Calculated properties

According to HISS, an O vacancy near the interface of Si4O5N2 on Si(001) (4.3 Å into the amorphous Si4O5N2 from interface 1, at a site bonded to 2 Si, Fermi level at the VBM of Si, against O2 molecules) (remark: one site in one model; not checked against measurements) has an E$_f$ (q = +2) of 7.91 eV, an E$_f$ (q = +1) of 7.96 eV and an E$_f$ (q = 0) of 5.92 eV.
At the rev-vdW-DF2 level, Al(CH$_3$CH(CH$_2$)CH$_3$)F/RuAl(100) (Al termination) (remark: this method missed its lab check) shows a formation energy ΔE$_f$ with respect to solid aluminum and gaseous CH$_4$, HF and H$_2$ of 0.17 eV.
At the rev-vdW-DF2 level, CHCHCHCHCCHC on Ir(111) (remark: this method missed its lab check) shows a formation energy relative to CH$_4$(g) and H$_2$(g) of 6.14 eV.
At the optB88-vdW//rev-vdW-DF2 level, SiF(CH$_3$)$_2$ on Ru(0001) (remark: the same calculation in rev-vdW-DF2 missed its lab check) shows a formation energy relative to CH$_4$(g), SiH$_4$(g), HF(g) and H$_2$(g) of -2.01 eV.
According to rev-vdW-DF2, Mo(CH3NCH2)(N(CH3)2)3 adsorbed on Si-terminated tetragonal MoSi2(112) (remark: this method missed its lab check) has a formation energy ΔE$_f$ with respect to solid molybdenum and gaseous CH$_4$, NH$_3$ and H$_2$ of 6.28 eV.
At the HISS level, N on O's site in amorphous In-Ga-Zn oxide (In:Ga:Zn = 3:1:1) (at an O site originally bonded to In at 2.09 Å, In at 2.12 Å, In at 2.15 Å, Fermi level at the conduction band minimum, against ½N2 and ½O2) (remark: a learned potential made the glass; not checked against measurements, and a related check on crystals missed; a single hole may be bound too weakly; one site in one model) shows an E$_f$ (q = 0) of 4.64 eV.
According to hybrid DFT (HSE06), near-interfacial V_O in model 2 of an amorphous SiO$_2$/InGaZnO$_4$ bilayer, both layers amorphous (d = 4.4 Å from interface 2 into a-InGaZnO$_4$, first shell 1 Ga / 1 In / 1 Zn, E$_F$ = E$_V$ (a-InGaZnO$_4$), μ ref. O$_2$ molecule) (remark: one site in one model; a nearby site is lower; a lower state of another sort isn't counted; not checked against measurements) has an E$_f$ (q = +1) of 1.09 eV.
According to r2SCAN+rVV10//rev-vdW-DF2, Al(CH$_3$)Cl on Mo(321) (remark: the same calculation in rev-vdW-DF2 missed its lab check; some starts fell apart, so it may be short-lived) has a formation energy ΔE$_f$ with respect to solid aluminum and gaseous CH$_4$, HCl and H$_2$ of -3.06 eV.
According to HISS, interstitial H near the interface of Al2O3 on GaN(0001) (2.0 Å into the amorphous Al2O3 from interface 2, the N face, (000-1), of GaN against Al2O3, bonded to 1 O at charge +1, bonded to 2 Al at charge -1, Fermi level at the VBM of GaN, against H2 molecules) (remark: one site in one model; its depth differs with its charge; not checked against measurements) has an E$_f$ (q = -1) of 4.00 eV.
At the DD-PBE0 level, O-site Cl in amorphous In-Zn mixed oxide ([In]:[Zn] = 1:1) (at an O site with original In–O bond lengths of 2.08, 2.12 and 2.15 Å, E$_F$ at the CBM, referenced to ½Cl$_2$ and ½O$_2$) (remark: a learned potential made the glass; not checked against measurements; one site in one model; may include the glass's own relaxation) shows an E$_f$ (q = -1) of 2.13 eV.
According to RPBE//rev-vdW-DF2, P2 adsorbed on Al/Co-terminated CoAl(110) (remark: the same calculation in rev-vdW-DF2 missed its lab check) has a formation energy relative to PH$_3$(g) and H$_2$(g) of -1.71 eV.
According to DFT (r2SCAN), interstitial oxygen in low-density amorphous InGaZnO$_4$ (5.53 g/cm³) (peroxo site, q = 0 geometry: d(O–Ga) = 1.87 Å, d(O–Zn) = 1.95 Å, d(O′–Zn) = 1.96 and 2.19 Å, E$_F$ = E$_C$, vs. ½O$_2$) (remark: a learned potential made the glass; not checked against measurements, and a related check on crystals missed; one site in one model; includes a lasting rearrangement of the glass) has an E$_f$ (q = 0) of 0.94 eV.
According to RPBE//rev-vdW-DF2, CH$_3$CH$_2$C* on Al-terminated Al$_3$Ti(110) (remark: the same calculation in rev-vdW-DF2 missed its lab check) has a formation energy relative to CH$_4$(g) and H$_2$(g) of 3.36 eV.
At the r2SCAN+rVV10//rev-vdW-DF2 level, CCHCHCHC on Al/Ni-terminated NiAl(110) with 8.5 preadsorbed O atoms/nm² (slab cell with a surface area of 0.94 nm²) (remark: the same calculation in rev-vdW-DF2 missed its lab check on clean surfaces; the layer rearranges into a higher form than its reference, and a lower one may exist) shows a formation energy relative to CH$_4$(g) and H$_2$(g) of 7.52 eV and an adsorption energy relative to that on the clean surface (positive = destabilized) of 0.58 eV.
At the DFT (r2SCAN) level, interstitial H near the interface of SiO$_2$ on Si$_{0.75}$Ge$_{0.25}$(001) strained to Si (5.6 Å into the amorphous SiO2 from interface 1, bonded to 1 O at charge +1, bonded to 1 Si at charge -1, Fermi level at the VBM of Si0.75Ge0.25, against H2 molecules) (remark: one site in one model; not checked against measurements) shows an E$_f$ (q = +1) of 1.43 eV and an E$_f$ (q = 0) of 2.38 eV.
At the HISS level, a peroxide defect formed by hole self-trapping (charge state +2) in a-In$_2$O$_3$ (within a few Å of an O site at the valence band maximum, originally coordinated to three In atoms at 2.06, 2.10 and 2.12 Å, Fermi level at the CBM, referenced to the defect-free film) (remark: a learned potential made the glass; not checked against measurements, and a related check on crystals missed; one site in one model; includes a lasting rearrangement of the glass) shows an E$_f$ (q = +2) of 3.00 eV.
According to optB88-vdW//rev-vdW-DF2, CH$_3$C(CH$_3$)N* on Si-terminated CoSi$_2$(111) (remark: the same calculation in rev-vdW-DF2 missed its lab check) has a formation energy relative to CH$_4$(g), NH$_3$(g) and H$_2$(g) of 1.74 eV.
At the DD-PBE0 level, F at an interstitial site in amorphous Ga-Zn oxide (Ga:Zn = 1:5 at. ratio) (site of a twofold-coordinated fluoride anion at charge -1, F–Zn distances of 1.98 and 2.08 Å, Fermi energy at the conduction band edge, with respect to ½F$_2$) (remark: a learned potential made the glass; not checked against measurements; one site in one model) shows an E$_f$ (q = -1) of -3.62 eV.
According to optB88-vdW//rev-vdW-DF2, SiBr2I adsorbed on Si-terminated ZrSi2(021) (axes c < a < b) (remark: the same calculation in rev-vdW-DF2 missed its lab check) has a formation energy relative to HBr(g), SiH$_4$(g), HI(g) and H$_2$(g) of -3.61 eV.
According to optB88-vdW//rev-vdW-DF2, CH$_3$C(O)CHC(CH$_2$)O* on Al/Sc-terminated Al$_3$Sc(111) (remark: the same calculation in rev-vdW-DF2 missed its lab check) has a formation energy relative to CH$_4$(g), H$_2$O(g) and H$_2$(g) of 2.97 eV.
According to DFT (r2SCAN), interstitial O in a non-crystalline In-Ga-Zn mixed oxide (In:Ga:Zn = 1:3:6 by moles of metal) (at a site where it rests at charge 0 as a peroxide ion, with O bonded to Ga at 1.94 Å, Ga at 1.97 Å, Zn at 2.35 Å, and O bonded to Zn at 2.06 Å, Zn at 2.32 Å, Zn at 2.49 Å, Fermi level at the conduction band minimum, against ½O2) (remark: a learned potential made the glass; not checked against measurements, and a related check on crystals missed; a single hole may be bound too weakly; one site in one model; a lower form of another sort isn't counted; the holes would rather be in the valence band) has an E$_f$ (q = -1) of -0.04 eV.
At the RPBE//rev-vdW-DF2 level, TiCpNCl adsorbed on N/Ti-terminated TiN(100) (remark: the same calculation in rev-vdW-DF2 missed its lab check) shows an energy of formation from Ti(s), CH$_4$(g), HCl(g), NH$_3$(g) and H$_2$(g) of 3.93 eV.
At the r2SCAN+rVV10//rev-vdW-DF2 level, CHCHCHC on Rh(211) (remark: the same calculation in rev-vdW-DF2 missed its lab check; the slab's lower magnetic state isn't used) shows a formation energy relative to CH$_4$(g) and H$_2$(g) of 3.54 eV.
At the RPBE//rev-vdW-DF2 level, CH2CHC(O)CHCHCHC adsorbed on Ni(111) (remark: the same calculation in rev-vdW-DF2 missed its lab check; close to its periodic image, so may depend on the cell's size) shows a formation energy relative to CH$_4$(g), H$_2$O(g) and H$_2$(g) of 10.25 eV.
At the r2SCAN+rVV10//rev-vdW-DF2 level, CH2 adsorbed on N-terminated ε-TaN(10-11) (remark: the same calculation in rev-vdW-DF2 missed its lab check) shows a formation energy relative to CH$_4$(g) and H$_2$(g) of 0.02 eV.
According to rev-vdW-DF2, Zn(C$_2$H$_5$) on Cu(111) (remark: this method missed its lab check) has a formation energy with Zn(s), CH$_4$(g) and H$_2$(g) as reference states of 1.05 eV.
According to optB88-vdW//rev-vdW-DF2, TiBr adsorbed on Si-terminated C54-TiSi2(111) precovered with 8.8 Si per nm² (1.36 nm² cell) (remark: the same calculation in rev-vdW-DF2 missed its lab check on clean surfaces) has a formation energy with Ti(s), HBr(g) and H$_2$(g) as reference states of -2.57 eV and an adsorption energy relative to that on the clean surface (positive = destabilized) of -0.05 eV.
According to HISS, O-site F in amorphous In-Ga mixed oxide ([In]:[Ga] = 3:1) (oxygen position formerly bound to gallium (1.97 Å) and indium (2.12, 2.19, 2.32 Å), electron chemical potential at the CBM, atomic references ½F$_2$ and ½O$_2$) (remark: a learned potential made the glass; not checked against measurements; one site in one model) has an E$_f$ (q = +1) of -1.29 eV and an E$_f$ (q = -1) of 0.67 eV.
According to RPBE//rev-vdW-DF2, SiHI adsorbed on Si-terminated NbSi2(10-12) (remark: the same calculation in rev-vdW-DF2 missed its lab check) has a formation energy relative to SiH$_4$(g), HI(g) and H$_2$(g) of -1.08 eV.
At the HISS level, the nitrogen-on-oxygen substitutional defect in amorphous indium-gallium-zinc oxide (In:Ga:Zn molar ratio of 1:4:1) (on a threefold O site with Ga (1.83, 1.87 Å) and In (2.25 Å) neighbors in the defect-free host, Fermi energy at the conduction band edge, with respect to ½N$_2$ and ½O$_2$) (remark: a learned potential made the glass; not checked against measurements, and a related check on crystals missed; one site in one model) shows an E$_f$ (q = +1) of 6.95 eV and an E$_f$ (q = -1) of 3.53 eV.
According to DD-PBE0, the fluorine-on-oxygen substitutional defect in amorphous indium-gallium-zinc oxide (In:Ga:Zn molar ratio of 2:2:1) (at an O site with original In–O bond lengths of 2.04, 2.06 and 2.07 Å, E$_F$ at the CBM, referenced to ½F$_2$ and ½O$_2$) (remark: a learned potential made the glass; not checked against measurements; one site in one model) has an E$_f$ (q = +1) of -0.47 eV and an E$_f$ (q = -1) of 0.09 eV.
According to hybrid DFT (HSE06), a self-trapped-hole peroxide center with net charge +2 in amorphous Ga-Zn mixed oxide ([Ga]:[Zn] = 2:1) (within a few Å of an O site at the valence band maximum, originally coordinated to three Zn atoms at 1.81, 1.84 and 1.91 Å, Fermi level at the CBM, referenced to the defect-free film) (remark: a learned potential made the glass; not checked against measurements, and a related check on crystals missed; one site in one model) has an E$_f$ (q = +2) of 4.48 eV.